First-principles data

gaseous Mn(CF3)(CO)5, name: pentacarbonyl(trifluoromethyl)manganese by B2GP-PLYP-D3(BJ)//ωB97X-D3(BJ) (remark: not checked against measurements) => EA_ad (anion is a loosely bound fragment complex) 1.40 eV, negative-ion vertical detachment energy (ion made up of loosely held fragments) 3.44 eV
Pca2₁ Hf0.5Zr0.5O2 with Y on 12.5% and W on 6.25% of the cation sites, unstressed, a single quasi-random Hf13Zr13Y4W2O64 supercell, uniform P reversal in which polar and spacer layers trade places by HSE06 on r²SCAN+rVV10 geometries => theoretical band gap (at the transition state) 3.95 eV